DFT results

NaLi11P4 (space group P3m1) / r²SCAN+rVV10 / calculated band gap 1.08 eV
HgGaAlSiAs4 (space group P222) / HSE06 / volume 23.5 Å³/atom
CaTaN2 (space group Fd-3m) / r2SCAN / volume 12.0 Å³/atom
Ti5O9 (space group P-1) / HSE06, on the structure from r²SCAN+U / electronic permittivity 6.94
YAlTiO5 (space group C2/c) / a fit to the RPA's screening (on r²SCAN's bands) / inverse range of the screening 1.40 Å⁻¹
Ni2Ir3TaO12 (space group Cmmm), gap: HSE06, wavelength: 193, period: 100, width: 30, height: 150 / r²SCAN, with independent particles / film's refractive index n at 193 nm 1.95 / film's extinction coefficient k at 193 nm 1.37
Hf2TiTe2 (space group I4/mmm) / r²SCAN+D4 / shear modulus 31 GPa / Young's modulus 77 GPa
RaCd2Sb2 (space group Pnma), temperature: 600, bands: hse06, carriers: electrons, doping: 19 / AMSET without the carriers' screening of phonons (r²SCAN's bands fitted to HSE06's, with spin-orbit coupling) / mobility of electrons at 600 K by AMSET 79 cm²/(V s) / mobility of electrons at 600 K by AMSET along the second-best axis 62 cm²/(V s) / share of polar phonons in the pure crystal's scattering of electrons at 600 K 93 % / rate at which polar phonons scatter electrons in the pure crystal at 600 K 79.2 per ps / mobility with 10¹⁹ electrons per cm³ at 600 K by AMSET 71 cm²/(V s) / conductivity with 10¹⁹ electrons per cm³ at 600 K by AMSET 115 S/cm